Formula; Symmetry; Case; Functional; Remark; Result
(11-20)-oriented B2 N1 P1 surface; #156; 5.8 Å film; GGA-PBE; -; calculated band gap 0.87 eV
(110)-oriented Co2 Fe1 Ni3 surface; #99; 5.2 Å film; AM05; -; "density of states within about 0.2 eV of the Fermi level 1.452 states/eV per atom; spin polarisation near the Fermi level -72.20 %; largest spin moment on one atom 3.005 μB"
TaNbC2; P-6m2; (11-20) surface, 9.2 Å film; GGA-PBEsol; -; density of states at the Fermi level 0.360 states/eV per atom
Al1 N1; -; neutral nitrogen-site vacancy, under -0.5% of biaxial strain in the (0001) plane, 36-atom cell; GGA-PBEsol; -; "mean outward shift of the defect site's first shell of neighbours -0.022 Å; largest shift of a host atom 0.060 Å"
ordered Hf0.5Zr0.5TaS4; #10; neutral sulfur-site vacancy (next to 2 Hf and 1 Ta), 24-atom cell; AM05; -; density of states within about 0.4 eV of the Fermi level 0.469 states/eV per atom
ordered Ga0.2Al0.8Sb; #160; -; GGA-PBE; -; hole mass (harmonic mean over directions) 0.114 m_e
Ba1 Mg4 Y1; #187; -; PET-MAD-S 1.6 (machine-learned potential); -; "elastic constant C44 17.92 GPa; highest zone-centre vibration of the computed cell 267.5 cm⁻¹"
Ge3 S2 Se3 Sn3 Te1; #38; -; GGA-PBE; doubtful: it includes the strain energy of another functional's geometry; energy of mixing from SnGeSeTe and SnGeSeS in the Amm2 structure 7.647 meV/atom